Calculated properties

Within HSEsol, ZnBaS2 (Cmc21) is found to have a net magnetic moment μ of 0.00 Bohr magnetons per atom. Within DFT (PBE), BaMgSnS4 (Cc) is found to have a net magnetic moment μ of 0.00 Bohr magnetons per atom. EuRbBr3 (Pnma) was studied in r2SCAN+rVV10 (remark: the magnetic order is undecided), where its net magnetic moment μ equals 1.40 Bohr magnetons per atom. Within DFT (r2SCAN), Pd2AgCsF6 (Pmn21) is found to have a net magnetic moment μ of 0.00 Bohr magnetons per atom. Within DFT (r2SCAN), KBS2 (C2/c) is found to have a net magnetic moment μ of 0.00 Bohr magnetons per atom. LiZnN (P63/mmc) was studied in DFT (r2SCAN), where its net magnetic moment μ equals 0.00 Bohr magnetons per atom. Rb2Zn3GeAs4 (C222) was studied in r2SCAN+rVV10, where its net magnetic moment μ equals 0.00 Bohr magnetons per atom. Nb2Tl5S4Cl9 (Immm) was studied in r2SCAN+rVV10, where its net magnetic moment μ equals 0.00 Bohr magnetons per atom. Within DFT (r2SCAN), IrThGe (Amm2) is found to have a net magnetic moment μ of 0.00 Bohr magnetons per atom. Within DFT (r2SCAN), InZrRh2 (Fm-3m) is found to have a net magnetic moment μ of 0.10 Bohr magnetons per atom. K5Co2S6 (C2/m) was studied in DFT (r2SCAN), where its net magnetic moment μ equals 0.00 Bohr magnetons per atom. TlCuMn2Te4 (Imma) was studied in r2SCAN+rVV10, where its net magnetic moment μ equals 1.03 Bohr magnetons per atom.